Calculated properties

ZrHf3Sb2As2 in P3m1, neutral vacancy on the antimony sublattice (next to 6 Hf), 32-site supercell
functional: DFT (r2SCAN)
average nearest-neighbor outward relaxation at the defect site: 0.038 angstrom
maximum host-atom displacement: 0.053 angstrom

SnGe2Si3N8 in Pm, neutral vacancy on the germanium sublattice (site 2 of 2), 28-site supercell
functional: DFT (r2SCAN)
average nearest-neighbor outward relaxation at the defect site: 0.204 angstrom
maximum host-atom displacement: 0.414 angstrom